Relaxed structures from a DFT study of the aqueous equilibrium [Cd(SO4)(H2O)5] + SO4²⁻ ⇌ [Cd(SO4)2(H2O)4]²⁻ + H2O; ligand, in any protonation state: sulfate

They can include metastable forms and fragments. Learned potentials proposed many of the starting structures.

A dissolved species (1 Cd, 8 H, 12 O and 2 S atoms, charge -2, singlet), relaxed in B3LYP-D4 in a continuum of water:
23
pbc="F F F"
Cd -0.008 -0.04 0.097
O -1.427 -0.392 -1.667
S -1.888 -1.77 -2.077
O -2.8 -1.655 -3.222
O -2.578 -2.396 -0.912
O -0.686 -2.577 -2.433
O 1.31 1.544 -0.905
S 1.821 2.761 -0.173
O 2.65 3.561 -1.084
O 2.618 2.3 1.001
O 0.646 3.546 0.303
O 1.287 -1.794 -0.809
O -1.371 -1.536 1.306
O -1.285 1.786 0.884
O 1.459 0.086 1.94
H 0.638 -2.209 -1.442
H 1.472 -2.471 -0.14
H -1.885 -1.961 0.564
H -0.839 -2.247 1.696
H -0.649 2.542 0.748
H -1.421 1.726 1.842
H 1.962 0.919 1.724
H 0.974 0.278 2.758

A dissolved species (1 Cd, 10 H, 13 O and 2 S atoms, charge -2, singlet), relaxed in B3LYP-D4 in a continuum of water:
26
pbc="F F F"
Cd -0.182 0.026 0.078
O -1.096 -0.161 -2.002
S -1.724 0.993 -2.746
O -2.118 0.543 -4.087
O -2.911 1.455 -1.97
O -0.728 2.099 -2.828
O 0.565 -2.22 -0.239
S 1.627 -2.761 0.674
O 2.915 -2.089 0.348
O 1.731 -4.218 0.521
O 1.237 -2.407 2.082
O 2.067 0.15 -0.966
O 0.313 2.382 -0.362
O -1.352 -1.457 1.706
O -2.302 1.093 0.611
O 1.049 0.322 2.083
H 2.526 -0.612 -0.532
H 2.523 0.944 -0.651
H -0.259 2.968 0.154
H -0.037 2.43 -1.292
H -0.559 -1.944 2.026
H -1.663 -0.944 2.467
H -2.631 1.314 -0.302
H -2.163 1.946 1.048
H 1.28 -0.62 2.278
H 1.893 0.766 1.902

A dissolved species (1 Cd, 6 H, 11 O and 2 S atoms, charge -2, singlet), relaxed in B3LYP-D4 in a continuum of water:
20
pbc="F F F"
Cd -0.201 0.114 0.206
O -0.887 1.223 2.187
S -2.032 0.285 2.487
O -1.684 -0.992 1.765
O -2.171 0.063 3.929
O -3.274 0.849 1.897
O 1.151 1.366 -1.104
S 2.327 0.749 -1.832
O 3.245 0.163 -0.815
O 1.809 -0.333 -2.716
O 3.003 1.789 -2.615
O -2.181 1.117 -0.644
O -0.214 -1.531 -1.449
O 1.741 -0.718 1.21
H 2.424 -0.486 0.522
H -2.597 0.552 -1.313
H 0.548 -1.222 -2.015
H -2.785 1.092 0.139
H 1.725 -1.687 1.254
H 0.053 -2.393 -1.094

A dissolved species (1 Cd, 8 H, 12 O and 2 S atoms, charge -2, singlet), relaxed in B3LYP-D4 in a continuum of water:
23
pbc="F F F"
Cd 0.022 -0.141 0.015
O -1.347 1.021 1.437
S -0.935 1.398 2.84
O -0.601 0.146 3.579
O -2.039 2.112 3.495
O 0.279 2.261 2.754
O -0.439 1.076 -1.874
S -0.653 0.434 -3.223
O -1.83 -0.477 -3.125
O -0.883 1.48 -4.229
O 0.563 -0.364 -3.558
O 1.548 -1.377 -1.295
O 1.709 1.381 0.671
O 0.486 -1.559 1.839
O -1.729 -1.56 -0.678
H 2.455 -1.071 -1.14
H 1.305 -1.054 -2.207
H 1.303 1.781 1.489
H 2.504 0.915 0.974
H 0.14 -1.011 2.597
H 1.442 -1.634 1.984
H -1.436 -2.484 -0.723
H -1.864 -1.274 -1.623

A dissolved species with 12 outer waters (1 Cd, 32 H, 24 O and 2 S atoms, charge -2, singlet), relaxed in B3LYP-D4 in a continuum of water:
59
pbc="F F F"
Cd 0.101 -0.833 -0.032
O -1.513 -1.299 -1.594
S -2.19 -2.645 -1.7
O -3.133 -2.601 -2.84
O -2.905 -2.927 -0.439
O -1.142 -3.673 -1.941
O 1.828 -0.026 -1.331
S 2.692 1.109 -0.875
O 3.726 1.378 -1.89
O 3.326 0.736 0.424
O 1.832 2.312 -0.679
O 0.973 -3.003 -0.325
O -1.431 -1.788 1.541
O -0.534 1.376 0.308
O 1.486 -0.596 1.908
H 0.28 -3.449 -0.865
H 0.928 -3.393 0.572
H -2.052 -2.293 0.959
H -0.872 -2.451 2.003
H 0.235 1.864 -0.077
H -0.42 1.472 1.288
H 2.266 -0.132 1.516
H 0.996 0.09 2.427
O 0.532 -3.179 -4.108
H -0.015 -3.401 -3.319
H 0.818 -4.035 -4.46
O -5.168 -0.727 -2.78
H -5.306 -0.42 -3.689
H -4.48 -1.429 -2.851
O -0.109 1.301 2.991
H -1.035 1.054 3.227
H 0.106 2.201 3.337
O -2.607 0.208 3.119
H -2.242 -0.553 2.615
H -3.136 0.703 2.448
O 0.767 3.809 3.597
H 1.312 3.863 4.396
H 1.407 3.891 2.841
O -1.824 -2.147 -5.327
H -0.943 -2.485 -5.058
H -2.36 -2.27 -4.516
O 4.946 2.751 1.483
H 4.425 1.962 1.214
H 5.311 3.063 0.626
O 2.432 4.022 1.447
H 3.354 3.716 1.6
H 2.139 3.448 0.703
O -3.342 0.837 -1.342
H -4.077 0.417 -1.843
H -2.633 0.159 -1.375
O 5.585 3.329 -1.206
H 6.455 3.021 -1.501
H 4.954 2.632 -1.505
O -4.037 1.579 1.185
H -4.987 1.405 1.262
H -3.796 1.279 0.27
O 0.772 -3.207 2.456
H 1.223 -2.333 2.473
H 1.083 -3.695 3.233

A dissolved species with 12 outer waters (1 Cd, 34 H, 25 O and 2 S atoms, charge -2, singlet), relaxed in B3LYP-D4 in a continuum of water:
62
pbc="F F F"
Cd -0.63 -0.076 0.535
O -1.727 0.049 -1.467
S -2.272 1.313 -2.056
O -2.848 1.029 -3.379
O -3.3 1.869 -1.137
O -1.146 2.291 -2.189
O -0.245 -2.398 -0.205
S 0.694 -3.246 0.573
O 2.09 -2.761 0.325
O 0.576 -4.657 0.172
O 0.373 -3.088 2.028
O 1.553 -0.198 -0.558
O 0.119 2.247 0.264
O -2.113 -1.678 1.766
O -2.519 1.171 1.417
O 0.456 -0.328 2.565
H 1.916 -1.057 -0.243
H 2.145 0.51 -0.204
H -0.392 2.852 0.853
H -0.219 2.423 -0.645
H -1.448 -2.342 2.039
H -2.401 -1.252 2.588
H -2.961 1.421 0.573
H -2.209 2.031 1.772
H 0.558 -1.303 2.618
H 1.373 0.038 2.65
O -1.361 5.028 -2.376
H -0.49 5.371 -2.125
H -1.255 4.048 -2.38
O 3.043 0.479 2.81
H 3.412 -0.441 2.685
H 3.329 0.768 3.689
O 2.854 1.97 0.495
H 1.917 2.269 0.496
H 2.988 1.551 1.374
O 0.661 1.756 -4.264
H 0.023 1.949 -3.544
H 1.169 0.985 -3.935
O 3.809 -2.059 2.38
H 3.252 -2.29 1.602
H 3.379 -2.568 3.104
O -1.998 -5.639 -0.156
H -2.015 -6.495 0.297
H -1.082 -5.306 -0.023
O -3.117 4.518 -0.261
H -3.258 3.594 -0.569
H -2.515 4.884 -0.948
O 2.886 -3.097 -2.381
H 2.639 -3.018 -1.436
H 2.641 -2.228 -2.759
O -4.588 -1.12 -3.621
H -5.318 -0.801 -4.172
H -3.984 -0.348 -3.538
O 2.176 -3.602 4.045
H 1.486 -3.475 3.352
H 1.816 -3.173 4.836
O 2.172 -0.405 -3.203
H 1.926 -0.275 -2.251
H 3.064 -0.033 -3.277
O -1.561 3.752 1.803
H -1.388 4.421 2.482
H -2.139 4.174 1.112
